At the HSE06-D3(BJ)//r²SCAN+rVV10 level, the reaction O-Si(OEt)3* + H2O2 → O-Si(OEt)2(OOH)* + EtOH (co-reactant's ligand exchange; following O-H* + Si(OEt)4 → O-Si(OEt)3* + EtOH; the grafted Si is bonded to one O of the surface) on (101)-oriented alpha-cristobalite SiO2 with a silanol number of 4.9 OH/nm2 (all single silanols) (cell area 1.63 nm²) (remark: r2SCAN+rVV10 missed its lab check on barriers; a lower path may exist) shows an energy barrier relative to the adsorbed reactants of 1.22 eV, an energy of the transition state with respect to the infinitely separated reactants of 0.60 eV, an E(TS) − E(adsorbed products) of 0.97 eV and an overall energy barrier including desorption (largest rise from any state to a subsequent one) of 1.22 eV.

According to HSE06-D3(BJ)//r²SCAN+rVV10 with a ωB97M-V cluster correction, the etch step (*N)SiCl3 + HCl(g) + H2O(g) → *NH + H2O(g) + SiCl4(g) (HCl breaking the last Si-N back bond, with H2O as the proton's relay; once the site has reacted with 2 HCl) on β-phase Si3N4 (0001) surface functionalized with chlorine at 6.0 atoms/nm² and NH at 6.0 groups/nm² (cell area 1.50 nm²) (remark: r2SCAN+rVV10 missed its lab check on barriers; includes the strain of a crowded layer) has an activation barrier relative to the adsorbed reactants of 1.72 eV, an E_TS (relative to separated reactants) of 1.13 eV, an E(TS) − E(adsorbed products) of 2.90 eV and an overall energy barrier (largest increase from any state to a subsequent one, including desorption) of 1.72 eV.

According to r²SCAN+rVV10, the etch step (*Ge)GeHCl2 + HCl(g) → *GeH + GeHCl3(g) (HCl breaking the last Ge-Ge back bond) on Ge(111), with one H on each top Ge atom (1.25 nm² cell) (remark: this method missed its lab check on barriers; a lower path may exist) has an activation barrier relative to the adsorbed reactants of 1.88 eV, an E_TS (relative to separated reactants) of 1.64 eV and an E(TS) − E(adsorbed products) of 1.79 eV.

At the HSE06-D3(BJ)//r²SCAN+rVV10 with a CCSD(T) cluster correction level, the reaction Si-H* + AlMe3 → Si-AlMe2* + CH4 (ligand exchange on a hydrogen-ended surface) on (110)-oriented silicon with H termination (1 H per surface Si) (cell area 1.25 nm²) (remark: not checked against measurements) shows an energy barrier relative to the adsorbed reactants of 1.41 eV, an energy of the transition state with respect to the infinitely separated reactants of 0.92 eV, an E(TS) − E(adsorbed products) of 1.76 eV and an overall energy barrier including desorption (largest rise from any state to a subsequent one) of 1.41 eV.

At the rev-vdW-DF2//r²SCAN+rVV10 level, the reaction I* + H* → HI(g) (recombinative desorption) at facing atoms of two dimer rows (Ge-I and Ge-H) on clean Si(001)-(2×1) apart from the reaction site (2.36 nm² supercell) (remark: r2SCAN+rVV10 missed its lab check on barriers; a state with two lone dangling bonds may have a lower, spin-polarized form; no saddle was found) shows an energy barrier of 1.61 eV.